Simulation summary

tungsten aluminum boride MAB phase by DFT-PBEsol → modulus of elasticity in shear 155 GPa, Young modulus 382 GPa
ScSiTe3 (space group R-3) by hybrid DFT (HSE06) → volume 33 Å3/atom
strontium gallate (SrGa2O4) (space group P2_1/m) by r2SCANh, of the electrons alone, at long wavelengths → birefringence magnitude 0.033, refr. index 1.861
Co6NiCuB4 (space group Pm), (110) surface by DFT (r2SCAN) → specific surface energy 2.6 J/m^2
CdZn(CN2)2 (space group P-4m2) by r2SCAN+rVV10 → magnetic moment per atom 0.0 μ_B/atom
KMgI3 (space group Pnma) by r2SCAN+rVV10 → compression modulus 20 GPa
zinc-blende boron antimonide by HSE06, on the structure from r2SCAN+rVV10 → high-frequency dielectric constant (HSE06) 10.20
Sc3NiC4 (space group Immm), spin-orbit: if heavy by DFT (r2SCAN) → minimum over directions of the phonon-limited resistivity ρ at 300 K (r2SCAN, with SOC correction if any) 21.55 μΩ-cm, resistivity anisotropy ρ_max/ρ_min (r2SCAN, with any spin-orbit correction) 4.22, phonon contribution to the resistivity at 77 K from Ziman's formula with the r2SCAN functional and any spin-orbit coupling (SOC) correction 1.57 μΩ-cm, temperature coefficient of the phonon-limited resistivity at 300 K (r2SCAN, with any spin-orbit correction) 0.484 % per K, r2SCAN Drude scattering time τ of electrons at 300 K, including any SOC correction 20.4 fs, ħω_p (r2SCAN, incl. any SOC correction) 2.63 eV
KNbSi2O7 (space group P4bm) by DFT (r2SCAN) → calculated density 3.19 g/cm³, E_compound − E_competing phases -12 meV/atom, cohesive energy 6.26 eV per atom
Ba3Mn7O10 (space group Pmmn) by r2SCAN+U → magnetic moment per atom 0.0 μ_B/atom
ordered In0.5Al0.5P (space group P-4m2), bands: hse06, direction: fastest, kelvin: 300, field: 100, length: 50 by ensemble Monte Carlo (on r2SCAN's valleys corrected by HSE06) → electron mobility parallel to the electric field (Monte Carlo) 640 cm²/(V s)
germanium dioxide (GeO2) (space group I4_1/amd), (101) surface plane by DFT (r2SCAN) → specific surface energy 0.9 J/m^2
NdCrOSeS (space group C2/m), (20-1) surface plane by DFT (r2SCAN) → specific surface energy 1.1 J/m^2
nitrogen trifluoride (NF3) (space group P2_13) by BSE on r2SCAN → linear dichroism in F K-edge XAS 0.00 Mb, E_CBM − E_peak for the first F K-edge XANES peak (BSE) 8.5 eV
CsTlZnSiTe4 (space group Fdd2), (011) surface plane by DFT (r2SCAN) → specific surface energy 0.1 J/m^2
palladium diarsenide (PdAs2) (space group C2/c) by HSEsol → theoretical smallest direct band-gap energy E_g,dir 0.99 eV, calculated density 7.40 g/cm³, E_compound − E_competing phases 6 meV/atom [measured: PdAs2 (pyrite, Pa-3): density = 7.935 g/cm³ (298 K)]
ZnAlSbTe (space group R3m) by r2SCAN+rVV10 → volume 29 Å3/atom
InAlSe3 (space group Cmc2_1) by DD-r2SCANH with spin-orbit coupling → lowest direct band-to-band transition energy minus band gap in DD-r2SCANH 0.11 eV
SrNbO3 (space group I4/mcm) by DFT (r2SCAN) → width of the transparency window above the lowest plasmon 2.75 eV, width of the hyperbolic energy window 0.00 eV, C* 83, color coordinate L* 60, color coordinate a* 50, CIELAB b* 66
ZrTa2S6 (space group P-31m) by r2SCAN+rVV10 → modulus of elasticity in shear 32 GPa, Young modulus 77 GPa
Ta2TeO8 (space group P2_1/c) by hybrid DFT (HSE06) → theoretical smallest direct band-gap energy E_g,dir 3.32 eV, theoretical E_gap with SO coupling 3.33 eV, calculated density 7.86 g/cm³, E_compound − E_competing phases 7 meV/atom
V2NH (space group R-3m) by DFT (r2SCAN) → calculated density 6.06 g/cm³, E_compound − E_competing phases -3 meV/atom, cohesive energy 4.97 eV per atom, total DOS at the Fermi energy 0.42 per eV per atom
ZrSn2Se4 (space group C2/m) by r2SCAN+rVV10 → lattice thermal conductivity along the a axis at 300 K from the Boltzmann transport equation with r2SCAN 0.82 W m-1 K-1, lattice thermal cond. κ_latt ∥ b (T = 300 K, r2SCAN, Boltzmann eq.) 3.45 W m-1 K-1, c-axis lattice thermal conductivity at 300 K from the Boltzmann transport equation with r2SCAN 0.68 W m-1 K-1, phonon mean free path at 50% cumulative lattice thermal conductivity at 300 K (BTE, r2SCAN) 15.0 nm, direction-averaged phonon thermal conductivity of the isotopically pure crystal at 300 K from the Boltzmann transport equation with r2SCAN 1.69 W m-1 K-1, proportion of heat-carrying phonon scattering due to four-phonon interactions in an r2SCAN BTE calculation at 300 K 11.7 %
Y2O2Se (space group P-3m1) by r2SCAN+rVV10 → compression modulus 121 GPa
aluminum phosphide (AlP) (space group P4_2/mnm) by GW (G0W0 from r2SCAN) → theoretical VBM–CBM gap 2.9 eV [measured: AlP (F-43m): band gap = 2.42 eV (298 K)]
Ti3W2MoC6 (space group R-3m) by DFT (r2SCAN) → modulus of elasticity in shear 223 GPa, Young modulus 545 GPa
TiO2 (space group Pbcn), (112) surface by DFT (r2SCAN) → specific surface energy 1.1 J/m^2 [measured: TiO2 (rutile, P42/mnm): mean surface energy = 2.2 J/m² (calorimetry)]
HfTaZnGa4Ge (space group Pmm2), spin-orbit: if heavy by Ziman's formula (on r2SCAN's electron-phonon coupling, with PBEsol's spin-orbit correction) → temperature coefficient of the phonon-limited resistivity at 300 K (r2SCAN, with any spin-orbit correction) 0.362 % per K
ordered InAs0.5P0.5 (space group I-42d) by hybrid DFT (HSE06) → theoretical VBM–CBM gap 0.9 eV
La3Au3Bi2Sb2 (space group I2_13) by hybrid DFT (HSE06) → theoretical VBM–CBM gap 0.8 eV
VO2F (space group Cc), (010) surface by DFT (r2SCAN) → ionization energy 8.7 eV
Pd3TeO6 (space group R-3) by hybrid DFT (HSE06) → theoretical VBM–CBM gap 0.8 eV